{"formula": "hydroxylated rutile SnO2(110), with 4.7 terminal OH and 4.7 bridging OH per nm²", "case": "reaction O-H* + Ru(EtCp)2 → O-Ru(EtCp)* + EtCpH (Ru(EtCp)2 = bis(ethylcyclopentadienyl)ruthenium), 1.29 nm² cell, gas at 10 Pa", "xc": "transition-state theory on HSE06-D3(BJ)//r2SCAN+rVV10", "remark": "r2SCAN+rVV10 missed its lab check on sticking probabilities; sensitive to the slab's thickness", "log10 of the reaction probability per collision (250 °C)": -18.8}
{"formula": "clean Cu(111)", "case": "reaction [C6H6N]* + Ir(MeCp)(chd) → MeCp* + [C6H6N]Ir(chd) (Ir(MeCp)(chd) = (1,3-cyclohexadiene)(methylcyclopentadienyl)iridium) at a full inhibitor layer of aniline (bound by aniline → C6H6N* + ½ H2; 5.4 per nm²), less one molecule per cell,, 1.48 nm² supercell, gas pressure 10 Pa", "xc": "transition-state theory on rev-vdW-DF2//r2SCAN+rVV10", "remark": "not checked against measurements; with estimated vibrations", "Arrhenius activation energy of desorption of the gaseous product (250 °C) [eV]": 1.19, "log10 of the rate constant of desorption of the gaseous product in s⁻¹ (250 °C)": 5.4}
{"formula": "clean W(110)", "case": "reaction Ta(NtBu)(NMe2)3 → Ta(NtBu)(NMe2)2* + NMe2* (Ta(NtBu)(NMe2)3 = (tert-butylimido)tris(dimethylamido)tantalum) at a full inhibitor layer of aniline (bound by aniline → C6H6N* + ½ H2; 2.7 per nm²), less one molecule per cell,, 1.48 nm² supercell, gas pressure 10 Pa", "xc": "transition-state theory on r2SCAN+rVV10", "remark": "not checked against measurements; its electronic state is in doubt; with estimated vibrations", "log10 of the prefactor of the reaction from the adsorbed state in s⁻¹ (250 °C)": 9.1, "log10 of the rate constant of the reaction from the adsorbed state in s⁻¹ (250 °C)": 1.1}
{"formula": "bare TiN(100)", "case": "reaction [C3H3N2]* + Ru(tmm)(CO)3 → [C3H3N2]Ru(tmm)(CO)2* + CO (Ru(tmm)(CO)3 = tricarbonyl(trimethylenemethane)ruthenium) at a full inhibitor layer of imidazole (bound by imidazole → C3H3N2* + ½ H2; 3.9 per nm²), 1.78 nm² cell", "xc": "rev-vdW-DF2//r2SCAN+rVV10", "remark": "not checked against measurements; a higher saddle may lie on the way; from a constrained structure, not a true saddle; its electronic state is in doubt; other bonds change too; the top may be a constrained point on the way into the layer", "transition-state energy (relative to the separated reactants) [eV]": 0.94}
{"formula": "clean Ru(0001)", "case": "HfCl4 adsorbed on a full inhibitor layer of p-toluidine (bound by toluidine → C7H8N* + ½ H2; 1.9 per nm²), 1.57 nm² supercell, gas pressure 10 Pa", "xc": "transition-state theory on rev-vdW-DF2//r2SCAN+rVV10", "remark": "not checked against measurements; with estimated vibrations", "log10 of the equilibrium fractional coverage by the intact molecule, ignoring reactions (250 °C)": -5.7}
{"formula": "Si0.5Ge0.5(100)-(2×1) slab with one H adsorbed on each atom of the surface dimers", "case": "RuO4 adsorbed, cell footprint 1.22 nm²", "xc": "transition-state theory on HSE06-D3(BJ)//r2SCAN+rVV10", "remark": "not checked against measurements; a lower, reacted state exists; one random arrangement of the alloy", "Arrhenius activation energy of molecular desorption (250 °C) [eV]": 0.29, "log10 of the rate constant of molecular desorption in s⁻¹ (150 °C)": 11.6, "log10 of the rate constant of molecular desorption in s⁻¹ (250 °C)": 12.3, "log10 of the rate constant of molecular desorption in s⁻¹ (350 °C)": 12.7, "log10 of the rate constant of molecular desorption in s⁻¹ (450 °C)": 13.0}
{"formula": "amino-functionalized HfO2(001) (monoclinic phase, μ-NH2 coverage 3.8/nm², μ-OH coverage 3.8/nm²)", "case": "reaction O-H* + MoO2Cl2 → O-MoO2Cl* + HCl, cell footprint 1.06 nm²", "xc": "HSE06-D3(BJ)//r2SCAN+rVV10", "remark": "not checked against measurements; the slab has a lower form", "reaction energy (from the separated reactants to the separated products) [eV]": -0.88}
{"formula": "bare TiSi2 (C54) (001)", "case": "tetrakis(dimethylamido)hafnium adsorbed on a full inhibitor layer of (dimethylamino)trimethylsilane (bound by SiMe3(NMe2) → SiC3H9* + C2H6N*; 1.3 per nm²), less one molecule per cell,, cell footprint 1.57 nm²", "xc": "transition-state theory on rev-vdW-DF2//r2SCAN+rVV10", "remark": "not checked against measurements; the slab has a lower form; with estimated vibrations", "Arrhenius activation energy of molecular desorption (250 °C) [eV]": 2.87, "log10 of the rate constant of molecular desorption in s⁻¹ (150 °C)": -10.1, "log10 of the rate constant of molecular desorption in s⁻¹ (250 °C)": -3.6, "log10 of the rate constant of molecular desorption in s⁻¹ (350 °C)": 0.8}
{"formula": "amorphous MoO3 with 4.1 OH/nm² (native-oxide model for Mo) after O-H* + MoO2Br2 → O-MoO2Br* + HBr", "case": "reaction MoO2Br* + H2 → MoHOBr(OH)*, cell footprint 1.46 nm²", "xc": "ωB97M-V//r2SCAN+rVV10", "remark": "not checked against measurements; from a constrained structure, not a true saddle; one patch of a glass that a learned potential made; the precursor's own reaction is doubtful; the reference surface relaxed to a lower form", "transition-state energy (relative to the separated reactants) [eV]": 1.84}
{"formula": "β-Si3N4(0001) slab with coverages of 6.0 nm⁻² for Si-H and 6.0 nm⁻² for NH", "case": "reaction Si-H* + RuCp2 → Si-Ru(C5H5)* + CpH (RuCp2 = bis(cyclopentadienyl)ruthenium), 1.50 nm² supercell, gas pressure 10 Pa", "xc": "transition-state theory on optB88-vdW//r2SCAN+rVV10", "remark": "r2SCAN+rVV10 missed its lab check on sticking probabilities; a lower path may exist", "log10 of the net rate per site in s⁻¹, ignoring competing reactions (150 °C)": -21.3, "log10 of the net rate per site in s⁻¹, ignoring competing reactions (250 °C)": -17.3, "log10 of the net rate per site in s⁻¹, ignoring competing reactions (350 °C)": -14.5, "log10 of the net rate per site in s⁻¹, ignoring competing reactions (450 °C)": -12.5}
{"formula": "ZnO(0001) (wurtzite, hydroxylated, bridging OH 5.6/nm²)", "case": "tetrakis(dimethylamido)hafnium adsorbed on a full inhibitor layer of (dimethylamino)trimethylsilane (bound by SiMe3(NMe2) + H* → SiC3H9* + C2H7N; 2.8 per nm²), cell footprint 1.44 nm²", "xc": "r2SCAN+rVV10", "remark": "not checked against measurements; the polar slab has an unscreened field", "molecular adsorption energy (negative if bound) [eV]": -0.56}
{"formula": "amorphous SiO2 with 4.1 OH/nm²", "case": "bis(1-dimethylamino-2-propoxo)copper adsorbed, 1.45 nm² supercell, gas pressure 10 Pa", "xc": "transition-state theory on optB88-vdW//r2SCAN+rVV10", "remark": "not checked against measurements; one patch of a glass that a learned potential made; the slab has a lower form", "log10 of the equilibrium fractional coverage by the intact molecule, ignoring reactions (250 °C)": 0.0}